Simulation summary

Crystal & Case & Method & Remark & Binding energy per atom relative to free atoms (positive = bound) [eV] \\
\hline
2-atom Mn cluster on H-passivated Si(111) with one H per surface Si atom & lowest energy found, reactions with the surface allowed & DFT (PBEsol) & the same calculation in r2SCAN+rVV10 missed its lab check; it reacts with the surface, and a lower structure may well be missing; its magnetic state differs between methods & 2.72 \\